Calculations on gallium incorporated on the carbon sublattice in zinc-blende CSi (charge +2, 3 unpaired electrons) with r2SCAN meta-GGA yield a Ga displacement from the ideal lattice site of 0.00 angstrom. Calculations on gallium incorporated on the aluminum sublattice in sapphire (Al2O3) (charge -2, Ga relaxed off the site) with r2SCAN meta-GGA yield a Ga displacement from the ideal lattice site of 0.51 angstrom.